r2SCAN meta-GGA gives S on O's site in YAG (Y3Al5O12) (Ia-3d) a closest sulfur–oxygen distance, charge state +6 of 1.52 Å, a S displacement from the ideal lattice site, charge state +6 of 1.48 Å, a closest sulfur–oxygen distance, charge state +4 of 1.60 Å, a S displacement from the ideal lattice site, charge state +4 of 1.21 Å, a closest sulfur–oxygen distance, charge state +2 of 1.70 Å and a S displacement from the ideal lattice site, charge state +2 of 0.68 Å. HSE06 hybrid DFT gives a substitutional S impurity at the O site in rhombohedral YOF (R-3m) a closest sulfur–oxygen distance, charge state +6 of 1.51 Å, a S displacement from the ideal lattice site, charge state +6 of 1.11 Å, a closest sulfur–oxygen distance, charge state +2 of 1.68 Å, a S displacement from the ideal lattice site, charge state +2 of 0.22 Å, a closest sulfur–yttrium distance, charge state 0 of 2.50 Å and a S displacement from the ideal lattice site, charge state 0 of 0.30 Å. HSE06 hybrid DFT predicts that a substitutional S impurity at the O site in A-type La2O3 (on the 1a site with 6 La + 6 O neighbours at a mean 2.94 Å) (remark: this charge state isn't settled) has a closest sulfur–oxygen distance, charge state +4 of 1.57 Å, a S displacement from the ideal lattice site, charge state +4 of 0.35 Å, a closest sulfur–oxygen distance, charge state +3 of 1.59 Å, a S displacement from the ideal lattice site, charge state +3 of 0.09 Å, a closest sulfur–oxygen distance, charge state +2 of 1.69 Å and a S displacement from the ideal lattice site, charge state +2 of 0.06 Å. DD-RSH-CAM predicts that S on O's site in HfZrO4 (Cmmm) (on the 4j site with 2 Hf + 1 Zr neighbours at a mean 2.10 Å) has a closest sulfur–oxygen distance, charge state +6 of 1.48 Å, a S displacement from the ideal lattice site, charge state +6 of 1.85 Å, a closest sulfur–oxygen distance, charge state +4 of 1.57 Å, a S displacement from the ideal lattice site, charge state +4 of 1.78 Å, a closest sulfur–zirconium distance, charge state 0 of 2.43 Å and a S displacement from the ideal lattice site, charge state 0 of 0.61 Å. r2SCAN meta-GGA predicts that a substitutional S impurity at the O site in tetragonal BaTiO3 (P4mm) (on the 1b site with 2 Ti neighbours at a mean 2.05 Å) (remark: the perfect host is probably unstable at 0 K) has a closest sulfur–oxygen distance, charge state +3 of 1.61 Å, a S displacement from the ideal lattice site, charge state +3 of 0.22 Å, a closest sulfur–oxygen distance, charge state +2 of 1.70 Å and a S displacement from the ideal lattice site, charge state +2 of 0.21 Å. HSE06 hybrid DFT predicts that a substitutional S impurity at the O site in paratellurite (TeO2) has a closest sulfur–oxygen distance, charge state +4 of 1.56 Å, a S displacement from the ideal lattice site, charge state +4 of 1.02 Å, a closest sulfur–tellurium distance, charge state 0 of 2.33 Å, a S displacement from the ideal lattice site, charge state 0 of 0.43 Å, a closest sulfur–tellurium distance, charge state -2 of 2.35 Å and a S displacement from the ideal lattice site, charge state -2 of 0.38 Å. r2SCAN meta-GGA gives a substitutional S impurity at the O site in HfO2 (P4_2/nmc) (remark: this charge state isn't settled) a closest sulfur–oxygen distance, charge state +4 of 1.60 Å, a S displacement from the ideal lattice site, charge state +4 of 1.19 Å, a closest sulfur–oxygen distance, charge state +2 of 1.68 Å, a S displacement from the ideal lattice site, charge state +2 of 0.13 Å, a closest sulfur–hafnium distance, charge state 0 of 2.40 Å and a S displacement from the ideal lattice site, charge state 0 of 0.28 Å. DD-RSH-CAM gives a substitutional S impurity at the O site in β-Ga2O3 (on the 4i site with 3 Ga neighbours at a mean 1.91 Å) a closest sulfur–oxygen distance, charge state +6 of 1.52 Å, a S displacement from the ideal lattice site, charge state +6 of 1.74 Å, a closest sulfur–oxygen distance, charge state +2 of 1.66 Å, a S displacement from the ideal lattice site, charge state +2 of 0.75 Å, a closest sulfur–gallium distance, charge state 0 of 2.19 Å and a S displacement from the ideal lattice site, charge state 0 of 0.48 Å.